DFT results

a-InGaZnO4, O atom (of a hydroxyl; neighbours Zn at 1.93 Å (which has 4 O), Ga at 1.96 Å (6 O); H at 0.992 Å; 0.99 Å from the defect) at interstitial H (charge -1; as a hydroxyl; nearest metals Zn at 2.2 Å, Ga at 2.2 Å, Ga at 2.6 Å, Zn at 2.8 Å and In at 3.1 Å) / LAK on r2SCAN geometries (remark: such values missed their lab check; a learned potential made the glass; metals trap two of the electrons, and in HSE06 such forms are almost never as stable as charge +1; includes a lasting rearrangement of the glass; the sign means little, as η is near 1) / ¹⁷O C_Q -4.78 MHz / η (EFG) 0.83
amorphous indium gallium zinc oxide with an atomic ratio of In:Ga:Zn = 2:1:1, O atom (bonded to 3 In and 1 Zn; 3.95 Å from the defect) at interstitial H (charge -1; as H on metal; nearest metals Zn at 1.7 Å, Zn at 1.7 Å, In at 2.5 Å, Ga at 3.0 Å and Zn at 3.2 Å) / DFT-r2SCAN (remark: such values missed their lab check; a learned potential made the glass; usually not the lowest form at this charge) / ¹⁷O C_Q -1.63 MHz / η (EFG) 0.89
amorphous In-Ga-Zn oxide (In:Ga:Zn = 3:1:1), O atom (bonded to 4 In and 1 Zn; 3.76 Å from the defect) at interstitial H (charge -1; as a hydroxyl; nearest metals Zn at 2.3 Å, Zn at 2.4 Å, Ga at 2.5 Å, Ga at 2.6 Å and In at 2.6 Å) / DFT-r2SCAN (remark: such values missed their lab check; a learned potential made the glass; it may ionize in a larger cell; metals trap two of the electrons, and in HSE06 such forms are almost never as stable as charge +1) / ¹⁷O C_Q -2.55 MHz / η (EFG) 0.68
amorphous In-Ga-Zn oxide (In:Ga:Zn = 1:3:6), O atom (bonded to 1 In and 2 Zn; 3.14 Å from the defect) at an O vacancy (charge +2; the missing O was bonded to 1 In, 2 Ga and 1 Zn; nearest metals Zn at 2.3 Å, In at 2.6 Å, Ga at 2.8 Å, Ga at 2.9 Å and Ga at 3.1 Å) / HSE06 on r2SCAN geometries (remark: such values missed their lab check; a learned potential made the glass) / ¹⁷O C_Q 4.47 MHz
amorphous indium gallium zinc oxide with an atomic ratio of In:Ga:Zn = 2:1:2, O atom (bonded to 1 Ga and 3 Zn; 3.15 Å from the defect) at an O vacancy holding one H (charge -1; as H on metal; the missing O was bonded to 1 In, 1 Ga and 1 Zn; nearest metals Ga at 1.9 Å, Zn at 1.9 Å, In at 2.2 Å, In at 3.5 Å and Ga at 3.5 Å) / HSE06 on r2SCAN geometries (remark: such values missed their lab check; a learned potential made the glass; it may ionize in a larger cell; metals trap two of the electrons, and in HSE06 such forms are almost never as stable as charge +1) / ¹⁷O C_Q 1.08 MHz
amorphous In-Ga-Zn oxide (In:Ga:Zn = 4:2:3), O atom (bonded to 2 In and 1 Zn; 2.85 Å from the defect) at an O vacancy holding one H (charge +1; as H on metal; the missing O was bonded to 2 In and 2 Zn; nearest metals In at 2.0 Å, Zn at 2.2 Å, In at 2.3 Å, Zn at 2.6 Å and In at 3.4 Å) / DFT-r2SCAN (remark: such values missed their lab check; a learned potential made the glass) / ¹⁷O C_Q 6.01 MHz / η (EFG) 0.21
amorphous indium gallium zinc oxide with an atomic ratio of In:Ga:Zn = 1:3:2, O atom (bonded to 2 Ga and 2 Zn; 3.88 Å from the defect) at interstitial H (charge -1; as a hydroxyl; nearest metals Ga at 2.4 Å, Zn at 2.6 Å, In at 2.9 Å, Zn at 3.0 Å and Zn at 3.0 Å) / HSE06 on r2SCAN geometries (remark: such values missed their lab check; a learned potential made the glass; metals trap two of the electrons, and in HSE06 such forms are almost never as stable as charge +1; includes a lasting rearrangement of the glass) / ¹⁷O C_Q 3.55 MHz
amorphous In-Ga-Zn oxide (In:Ga:Zn = 1:1:2), O atom (bonded to 1 Ga and 3 Zn; 2.73 Å from the defect) at an O vacancy holding one H (charge -1; as H on metal; the missing O was bonded to 1 In and 2 Zn; nearest metals Zn at 1.6 Å, Zn at 1.9 Å, In at 2.0 Å, Zn at 3.0 Å and Zn at 3.1 Å) / HSE06 on r2SCAN geometries (remark: such values missed their lab check; a learned potential made the glass; it may ionize in a larger cell; metals trap two of the electrons, and in HSE06 such forms are almost never as stable as charge +1) / ¹⁷O C_Q 2.99 MHz
indium zinc oxide (amorphous, 1 In per 1 Zn), O atom (bonded to 2 In and 2 Zn; 2.87 Å from the defect) at an O vacancy (charge 0; the missing O was bonded to 3 In and 1 Zn; nearest metals Zn at 1.9 Å, In at 2.1 Å, In at 2.2 Å, In at 2.7 Å and Zn at 3.3 Å) / LAK on r2SCAN geometries (remark: such values missed their lab check; a learned potential made the glass; the structure isn't a minimum in HSE06; it may ionize in a larger cell) / ¹⁷O C_Q 0.96 MHz
amorphous indium gallium zinc oxide with an atomic ratio of In:Ga:Zn = 4:1:1, O atom (bonded to 4 In; 3.88 Å from the defect) at interstitial H (charge -1; as a hydroxyl; nearest metals Ga at 2.5 Å, Zn at 2.7 Å, In at 2.7 Å, Zn at 3.1 Å and In at 3.2 Å) / DFT-r2SCAN (remark: such values missed their lab check; a learned potential made the glass; it may ionize in a larger cell; metals trap two of the electrons, and in HSE06 such forms are almost never as stable as charge +1) / ¹⁷O C_Q 3.04 MHz / η (EFG) 0.55
amorphous indium gallium zinc oxide with an atomic ratio of In:Ga:Zn = 3:1:2, O atom (bonded to 2 In, 1 Ga and 1 Zn; 3.18 Å from the defect) at an O vacancy holding one H (charge +1; as H on metal; the missing O was bonded to 2 In and 1 Ga; nearest metals In at 2.0 Å, In at 2.4 Å, Ga at 2.4 Å, Ga at 3.2 Å and Zn at 3.5 Å) / DFT-r2SCAN (remark: such values missed their lab check; a learned potential made the glass) / ¹⁷O C_Q 3.39 MHz / η (EFG) 0.45
indium gallium oxide (amorphous, 1 In per 1 Ga), O atom (bonded to 1 In and 3 Ga at 1.89 to 2.20 Å), melt-quench model no. 3, without defects / HSE06 on r2SCAN geometries (remark: such values missed their lab check; a learned potential made the glass; the sign means little, as η is near 1) / ¹⁷O C_Q -2.25 MHz